vdW-DF-C09 gives PdCoNb (Imm2, orthorhombic) (remark: doubtful: it includes the strain energy of another functional's geometry) an energy of mixing from NbPd2 and NbCo2 in the Immm structure of 58.88 meV/atom.